Computed values

Crystal	Symmetry	System	Method	Remark	Result
GaAs (gallium arsenide)	No. 216	Sn substituting for Ga at the Ga core of an intrinsic (vacancy-type) Frank partial, 1/3⟨111⟩ partial dislocation, line along ⟨110⟩, fault in the (111) plane, core configuration of lowest energy found, periodic images of the defect 16.0 Å apart along the line	DFT-r2SCAN	this method missed its lab check in Si; includes the potential of a charged line, which depends on the cell	binding energy to the dislocation (positive = attractive) at a Fermi level 0.09 eV above the VBM 0.40 eV; binding energy to the dislocation (positive = attractive) at a Fermi level 0.85 eV above the VBM 0.77 eV
Si (silicon)	No. 227	C substituting for Si at the vacancy-type Frank partial dislocation, Burgers vector 1/3⟨111⟩, line along ⟨110⟩, fault plane (111), core structure: 5/7 ring, with every atom fourfold, one defect per 15.4 Å of line	DFT-r2SCAN	this method missed its lab check	binding energy to the dislocation in charge state 0 (positive = attractive) 1.70 eV
InP (indium phosphide)	No. 216	nitrogen on the phosphorus sublattice at the P-core 30° Shockley partial dislocation, Burgers vector 1/6⟨112⟩, line along ⟨110⟩, glide plane (111), core structure: glide set, with its core atoms paired along the line, one defect per 16.7 Å of line	HSE06 on r2SCAN geometries	the same calculation in r2SCAN missed its lab check in Si	binding energy to the dislocation (positive = attractive) at a Fermi level 0.55 eV above the VBM 0.52 eV; binding energy to the dislocation (positive = attractive) at a Fermi level 1.29 eV above the VBM 0.53 eV
Co (cobalt)	No. 194	Sb substituting for Co at the basal ⟨a⟩ edge dislocation, 1/3⟨11-20⟩(0001) slip system, line direction ξ = ⟨1-100⟩, 1 defect per 8.7 Å of line length	r2SCAN on RPBE geometries	this method missed its lab check in other metals; this method wrongly puts fcc cobalt below hcp	defect–dislocation binding energy, positive for attraction 0.24 eV